Computed values

CrB-type NbB (space group Cmcm), -1.6% biaxial strain in the (001) plane by r2SCAN meta-GGA (remark: without LO-TO splitting) → highest Γ-point phonon frequency 592 cm-1
CN₅Nb₅Ru (space group P3m1, No. 156) by DFT (PBEsol) (remark: without LO-TO splitting) → highest Γ-point phonon frequency 685 cm-1
ClISn (space group Pnma, No. 62) by rVV10 (remark: without LO-TO splitting) → highest Γ-point phonon frequency 195 cm-1
NOP (space group I2₁2₁2₁, No. 24), -0.8% axial strain in the [100] direction by DFT (PBEsol) (remark: without LO-TO splitting) → highest Γ-point phonon frequency 1249 cm-1
S₂Se₂SnTi (space group P3m1, No. 156), at p = 8 GPa by r2SCAN+rVV10 (remark: without LO-TO splitting) → highest Γ-point phonon frequency 379 cm-1
Al₆As₅Sb (space group Cm, No. 8), constrained to the Ga₆SbAs₅ lattice by r2SCAN meta-GGA (remark: without LO-TO splitting) → highest Γ-point phonon frequency 420 cm-1
Ca₂Co₃Zn (space group R-3m, No. 166) by HSE06 hybrid DFT (remark: doubtful; without LO-TO splitting) → highest Γ-point phonon frequency 218 cm-1
Nb₃Pd₂ (space group I4/mmm, No. 139) by PET-OMat-S (machine-learned potential) (remark: without LO-TO splitting) → highest Γ-point phonon frequency 221 cm-1